crystal; system; functional; remark; result
β-phase Si3N4 (0001) surface functionalized with fluorine at 6.0 atoms/nm² and NH at 6.0 groups/nm²; "etch step (*N)2SiF2 + COF2(g) → (*N)SiF3 + *N(COF) (COF2 breaking the Si-N back bond; once the site has reacted with 1 HF; the site also has a dative bond to *NH2), simulation cell of 1.50 nm²"; r²SCAN+rVV10; -; "Si-F distance at the transition state (a bond that the reaction forms) 2.12 Å; N-C distance at the transition state (a bond that the reaction forms) 1.77 Å; F-C distance at the transition state (a bond that the reaction breaks) 1.55 Å; Si-N distance at the transition state (a bond that the reaction breaks) 1.99 Å; lower bound on the transition state's imaginary frequency 282 cm-1"
α-cristobalite SiO2(101) with 4.9 single silanols per nm²; "etch step (*CH2)2(*O)SiF + HF(g) + H2O(g) → (*CH2)2SiF2 + *OH + H2O(g) (HF breaking the Si-O back bond, with H2O as the proton's relay; CH2 in place of two of the site's O neighbours), 1.63 nm² cell"; r²SCAN+rVV10; the saddle covers only a later part of the step; "Si-F distance at the transition state (a bond that the reaction forms) 1.71 Å; O-H distance at the transition state (a bond that the reaction forms, shorter of two) 0.98 Å; O-H distance at the transition state (a bond that the reaction forms, longer of two) 1.24 Å; F-H distance at the transition state (a bond that the reaction breaks) 1.76 Å; O-H distance at the transition state (a bond that the reaction breaks) 1.24 Å; Si-O distance at the transition state (a bond that the reaction breaks) 1.89 Å"